Simulation summary

| formula | space group | theory | calculated electronic band gap [eV] |
|---|---|---|---|
| NaIn(CO3)2 | R-3 | an optimally tuned hybrid with spin-orbit coupling | 7.3 |
| RbBePO4 (rubidium beryllium phosphate) | Pna2_1 | r²SCAN | 6.0 |
| Mg2AsN3 | Cmc21 | HSE06 | 4.1 |
| Ti(CO3)2 | Pa-3 | HSE06 | 3.8 |